Task: estimate the transition-state theory on rev-vdW-DF2//r2SCAN+rVV10 result for bis(ethylbenzene)molybdenum adsorbed on a full inhibitor layer of butanethiol (bound by BuSH → C4H9S* + ½ H2; 6.1 per nm²), less one molecule per cell, on clean (110) facet of W (1.48 nm² cell, gas at 10 Pa) (remark: not checked against measurements; a structure isn't fully relaxed; the reference layer relaxed to a lower form; with estimated vibrations).
Answer: log10(θ) at adsorption-desorption equilibrium for the intact molecule, 250 °C, reactions ignored -11.3

Task: estimate the transition-state theory on optB88-vdW//r2SCAN+rVV10 result for HfCl4 adsorbed on a full inhibitor layer of phenylphosphonic acid (bound by PhPO3H2 + OH* → PC6H6O3* + H2O; 3.4 per nm²), less one molecule per cell, on a-SiO2 with an OH site density of 4.1 sites/nm² (1.45 nm² cell, gas at 10 Pa) (remark: not checked against measurements; one patch of a glass that a learned potential made; the slab has a lower form; with estimated vibrations).
Answer: log10(θ) at adsorption-desorption equilibrium for the intact molecule, 250 °C, reactions ignored 0.0